Simulation summary

| formula | system | theory | remark | overall reaction energy, normalised to the number of atoms removed [eV] |
|---|---|---|---|---|
| amorphous Al2O3 with 7.2 F per nm² | reaction Al* + 3 F* + 2 Sn(acac)2(g) → Al vacancy + AlF(acac)2(g) + 2 SnF(acac)(g) at a top Al atom (originally bonded to 2 O and 2 F), 1.11 nm² cell | ωB97M-V//r2SCAN+rVV10 | r2SCAN+rVV10 missed its lab check on which materials etch; one patch of a glass that a learned potential made; the surface is metastable, as it has a lower form | 1.68 |
| α-AlF3(11-20) | reaction Al* + 3 F* + 2 HCl(g) → Al vacancy + AlFCl2(g) + 2 HF(g) at a top Al atom (originally bonded to 5 F), 1.39 nm² cell | rev-vdW-DF2//r2SCAN+rVV10 | r2SCAN+rVV10 missed its lab check on which materials etch | 4.00 |
| β-ZrF$_4$(100) carrying one extra ZrF$_4$ formula unit | reaction Zr* + 4 F* + 2 pyridine(g) → ZrF4(py)2(g) (py = pyridine) at the added Zr atom (originally bonded to 6 F), 1.54 nm^2 surface supercell | ωB97M-V//r2SCAN+rVV10 | not checked against measurements | -0.12 |
| a-HfF$_4$ | reaction Hf* + 4 F* + 2 SiH4(g) → Hf vacancy + HfH2F2(g) + 2 SiH3F(g) at a top Hf atom (originally bonded to 6 F), 1.39 nm^2 surface supercell | HSE06-D3(BJ)//r2SCAN+rVV10 | r2SCAN+rVV10 missed its lab check on which materials etch; one site of one small amorphous model | 4.83 |